Calculated properties

| Compound | Space group | System | Theory | Remark | Result |
|---|---|---|---|---|---|
| Ba₁₆Co₁₅CrO₄₈ | P1̄ | - | r²SCAN+U | the magnetic order is undecided | magnetic moment per atom 0.01 μB per atom |
| Rb₂WO₄ (rubidium tungstate) | C2/m | - | HSE06 hybrid DFT | - | computed lowest direct bandgap 6.31 eV |
| Tl₆WO₁₂ | R3̄ | - | r²SCAN+rVV10 | - | shear elastic modulus 43 GPa; tensile modulus 119 GPa |
| HfNbO₄ | C2/m | - | HSE06 hybrid DFT | - | computed lowest direct bandgap 1.64 eV |
| Ca₄BiBr₅ | C2/m | - | r²SCAN+rVV10 | - | K0 22 GPa |
| Ba₃Sc(CO₃)F₇ | Cmcm | - | HSE06 hybrid DFT | - | computed lowest direct bandgap 7.20 eV; computed electronic band gap Eg with SOC included 7.16 eV; density ρ 4.62 g cm⁻³; formation energy with respect to competing phases -1 meV/atom |
| AcCu₂Zn₉(301) | I4₁/amd | - | r2SCAN meta-GGA | - | surface energy per unit area 1.34 J/m² |
| rock-salt indium arsenide | Fm3̄m | Se interstitial defect | r2SCAN meta-GGA | - | net cell magnetic moment change ΔM for one added Se atom 0.00 μB |
| Hf₄CN₃ | R3̄m | neutral N-site vacancy | r2SCAN meta-GGA | - | vacancy formation energy of the most electronegative element 3.45 eV; change in net spin moment caused by a single vacancy 0.00 μB |
| Fe₆CoSi(103) | P4/mmm | - | r2SCAN meta-GGA | - | surface energy per unit area 2.54 J/m² |
| Ti₂Sn₃O₁₀ | Cmm2 | Cr on the Ti site | the study of a defect in DD-RSH-CAM (with r²SCAN's lattice and size correction) | - | donor ionisation energy EC − ED calculated with DD-RSH-CAM 3.44 eV; defect acceptor ionization energy EA − EV from DD-RSH-CAM 1.39 eV; distance of the deepest charge transition level from the closer band edge, calculated with DD-RSH-CAM 1.55 eV |
| MgTi5N6 | C2/m | - | r2SCAN meta-GGA | - | density ρ 5.07 g cm⁻³; formation energy with respect to competing phases -8 meV/atom; cohesive energy of the solid 6.32 eV/atom; N(EF) 0.34 per eV per atom |
| Sc₂CoCuSn₂(011) | Pmc2₁ | - | r2SCAN meta-GGA | - | r2SCAN molecular adsorption energy of CH₄ -0.27 eV |
| GaNbO₄ (gallium niobate) | C2/m | - | HSE06 hybrid DFT | - | computed band gap 5.12 eV |
| MgHg₂CdS₄ | I4̄2m | - | an optimally tuned hybrid with spin-orbit coupling | - | computed band gap 2.16 eV |
| Zr₃BeO(011) | Cmcm | - | r2SCAN meta-GGA | - | surface energy per unit area 1.94 J/m² |
| Y₃AsS₂ | Immm | - | RPBE | - | ΔE_H (RPBE) 0.32 eV; RPBE adsorption energy of OH -1.23 eV; DFT-RPBE adsorption energy of atomic hydrogen minus that of OH 1.55 eV |
| RbBiO₂ | C2/c | - | r2SCAN meta-GGA | - | density ρ 6.33 g cm⁻³; formation energy with respect to competing phases -27 meV/atom; cohesive energy of the solid 3.62 eV/atom |
| ThAl₃ | P6₃/mmc | - | r2SCAN meta-GGA | - | magnetic moment per atom 0.00 μB per atom |
| NaCuZr₂F₁₁ | P1̄ | - | r²SCAN+U | the magnetic order is undecided | magnetic moment per atom 0.07 μB per atom |
| V(SH)S | Pm | - | r2SCAN meta-GGA | - | mean atomic volume 16.0 Å3/atom |
| Th2Au2Cd | P4/mbm | - | r2SCAN meta-GGA | - | ΔEf -0.64 eV/atom |
| Bi₆Ti₃WO₁₈ | P1 | - | G0W0 with spin-orbit coupling | - | computed band gap 3.80 eV |
| BaMg₂Sb₂ | P3̄m1 | - | r2SCAN meta-GGA | - | ion-clamped dielectric constant (r²SCAN) 8.78 |